DFT results

RbBaHgAs (F-43m) by LDA (VWN) => calculated energy band gap 0.61 eV
Al2B5N6P (#160), under biaxial strain of +3% in the (0001) plane, other dimensions fixed by DFT (LDA) (remark: doubtful: the gap is so narrow that the bands may be crossed or inverted) => calculated energy band gap 0.11 eV
NaAgPtF6 (#149) by hybrid DFT (HSE06) (remark: doubtful: two programs disagree under PBEsol) => calculated energy band gap 4.21 eV
Be2Mg2STe3 (#25) by hybrid DFT (HSE06) => calculated energy band gap 2.36 eV
InAlSeS (P3m1) by rVV10 => calculated energy band gap 0.79 eV
TiMoPtAl5 (Pmm2) by hybrid DFT (HSE06) => calculated energy band gap 0.00 eV
Sr2TiAlO6 (#225), in the Sr2ZrAlO6 lattice by DFT (PBEsol) => calculated energy band gap 0.00 eV
AgNaSn2F6 (#146) by PBEsol+D3(BJ) => calculated energy band gap 2.88 eV
Li2TeIBr5 (#8) by HSE06+D3 => calculated energy band gap 2.79 eV
ScNiPdIn (#216) by r²SCAN+rVV10 => calculated energy band gap 0.00 eV
inverse Heusler Fe2CoGa by PBEsol+DMFT => calculated energy band gap 0.00 eV
Ag2TeI6 (#162) by DD-RSH-CAM => calculated energy band gap 2.54 eV